Computed values

Sb2S3, 2D sheet, +2.4% uniaxial strain along a shortest lattice vector by HSE06@PBE -> IP 6.12 eV
In2O3 in R3m by PBE+D3 -> formation energy from the elements -1.50 eV atom⁻¹ [experiment: In2O3 (Ia-3): formation enthalpy -221.3 kcal/mol (298 K)]
GeSi2 in P3m1, -3% uniaxial strain along [0001] by GFN1-xTB (tight binding) -> softest optical mode frequency at q = 0 (negative if unstable) 59.46 cm⁻¹
ordered Zr0.5Ti0.5Si in Pmmm, at 16 GPa by WC -> N(E) within ~0.2 eV of EF 0.478 states/eV per atom, mean Fermi velocity ⟨vF⟩ 5.279 10⁵ m/s
Ni2CuSn in Ama2, +1% biaxial strain in the (001) plane by DFT-PBEsol -> a 4.279 Å, lattice constant b 9.315 Å, lattice parameter c 5.201 Å, ρ 9.602 g/cm³, ⟨dNN⟩ 2.522 Å, shortest center-to-vertex distance in the Cu coordination polyhedron 2.492 Å
MgCdZn8O10 in P3m1 by MACE-MPA-0 (machine-learned potential) -> volume per atom 12.8 Å³ per atom
ordered GeS0.75Se1.25 in C2, -2% biaxial strain in the (001) plane by DFT-PBE -> total energy per atom referenced to zero strain 3.420 meV/atom, average of the two in-plane principal stresses (tension taken as positive) -1.005 GPa
AlIn in Fd-3m by DFT-PBE (remark: doubtful) -> ΔE relative to the P4/mmm configuration 9.929 meV/atom
VPtTe4 in P2/m, at 4 GPa by rev-vdW-DF2 -> calculated band-gap energy 0.00 eV
ordered Ga0.5Al0.5P in R3m by DFT-PBE -> volume per atom 20.9 Å³ per atom
BiSb3Se3Te3 in R3m, +1.6% uniaxial strain along [100], other dimensions held by PBE+D3(BJ) -> ⟨dNN⟩ 2.952 Å, shortest center-to-vertex distance in the Se coordination polyhedron 2.821 Å, largest Se–ligand distance in the first coordination shell 3.092 Å
SrLa2NiO5 in I4/mcm by PBE+U -> a 6.834 Å, lattice parameter c 11.63 Å